Task: estimate the PBEsol result for Sc4HfZrCo6 in I4/mmm.
Answer: density of states within about 0.4 eV of the Fermi level 0.617 states/eV per atom, spin polarisation near the Fermi level 14.58 % and largest spin moment on one atom 0.592 μB

Q: What does LDA give for Ba4In3Ga3Si2 in Imm2?
A: The density of states within about 0.4 eV of the Fermi level is 0.558 states/eV per atom.

Q: What does HSE06 give for Hf2Pd3Ag in P4mm?
A: The density of states within about 0.4 eV of the Fermi level is 0.312 states/eV per atom.

Task: estimate the PBEsol+SOC result for Hf2Zr3MoN6 in P-62m.
Answer: density of states within about 0.4 eV of the Fermi level 0.369 states/eV per atom

Q: What does r2SCAN give for AlB2-type ScB2?
A: The density of states within about 0.4 eV of the Fermi level is 0.270 states/eV per atom.

Q: What does HSEsol give for Ba3La3AlGa2Si3 in C2?
A: The density of states within about 0.4 eV of the Fermi level is 0.450 states/eV per atom.

Task: estimate the r2SCAN+SOC result for Ag2Sn in Cmcm.
Answer: density of states within about 0.4 eV of the Fermi level 0.272 states/eV per atom

Q: What does HSEsol give for AlNi3Pt4 in I4/mmm?
A: The density of states within about 0.4 eV of the Fermi level is 0.315 states/eV per atom, the spin polarisation near the Fermi level is -36.29 %, the highest zone-centre vibration of the computed cell is 289.0 cm⁻¹ and the largest spin moment on one atom is 1.244 μB.